Simulation summary

Q: What does r2SCAN+D3(BJ) give for trigonal In2Ga6Se7S (space group P3m1) ((0001) biaxial strain, ε = +1%)?
A: The ΔE vs. the undeformed cell is 1.768 meV atom⁻¹ and the average in-plane stress (σ_xx + σ_yy)/2 (tensile > 0) is 1.098 GPa.

Q: What does vdW-DF-cx give for tetragonal Mg2SeTe (space group I-42d) ((001) biaxial strain, ε = +1.2%)?
A: The ΔE vs. the undeformed cell is 0.905 meV atom⁻¹ and the average in-plane stress (σ_xx + σ_yy)/2 (tensile > 0) is 0.410 GPa.

Q: What does MACE-MPA-0 (machine-learned potential) give for cubic intermetallic CoSn2 (space group Fm-3m) (+1% biaxial (001) strain at constant perpendicular cell length)?
A: The ΔE vs. the undeformed cell is 2.613 meV atom⁻¹ and the average in-plane stress (σ_xx + σ_yy)/2 (tensile > 0) is 2.069 GPa.

Task: estimate the DFT (LDA) result for Ge5SSe3Te (space group R3m) (+0.5% biaxial strain in the (0001) plane) (remark: doubtful: it relaxed to a cell whose proportions differ from the given one's by over 8%).
Answer: ΔE vs. the undeformed cell 0.397 meV atom⁻¹ and average in-plane stress (σ_xx + σ_yy)/2 (tensile > 0) 0.573 GPa

Q: What does MACE-MPA-0 (machine-learned potential) give for monoclinic SrCaY2Au4Zn4 (space group C2/m) ((001) biaxial strain, ε = +1.2%)?
A: The ΔE vs. the undeformed cell is 1.596 meV atom⁻¹ and the average in-plane stress (σ_xx + σ_yy)/2 (tensile > 0) is 0.928 GPa.

Q: What does DFT (r2SCAN) give for rhombohedral AuAlS2 (gold aluminum sulfide) (space group R-3m) ((0001) biaxial strain, ε = +1%)?
A: The ΔE vs. the undeformed cell is 1.631 meV atom⁻¹ and the average in-plane stress (σ_xx + σ_yy)/2 (tensile > 0) is 1.405 GPa.

Task: estimate the DFT (r2SCAN) result for tetragonal Na3H2At (space group I4/mmm) (+2% biaxial (001) strain at constant perpendicular cell length).
Answer: ΔE vs. the undeformed cell 2.909 meV atom⁻¹ and average in-plane stress (σ_xx + σ_yy)/2 (tensile > 0) 1.040 GPa

Q: What does DFT (r2SCAN) give for monoclinic GeSiN2O (space group Cm) (+1.5% biaxial (001) strain at constant perpendicular cell length)?
A: The ΔE vs. the undeformed cell is 5.035 meV atom⁻¹ and the average in-plane stress (σ_xx + σ_yy)/2 (tensile > 0) is 4.538 GPa.